When intermetallic Co2AgCu (I-4m2) is calculated with EAM (force field), the v_t (polycrystal) is 2.050 km/s and the Debye temperature from elastic constants is 291.9 K.
When Zn2Si2P3Sb (C2) is calculated with DFT (PBEsol), the v_t (polycrystal) is 3.418 km/s and the Debye temperature from elastic constants is 412.6 K.
When Fe2IrCo2NiGa2 (P-4m2) is calculated with DFT (PBEsol), the v_t (polycrystal) is 2.680 km/s and the Debye temperature from elastic constants is 392.7 K.
We ran DFT (PBEsol) on intermetallic MoCo7 (P-6m2) and found that its v_t (polycrystal) is 3.617 km/s and its Debye temperature from elastic constants is 544.3 K.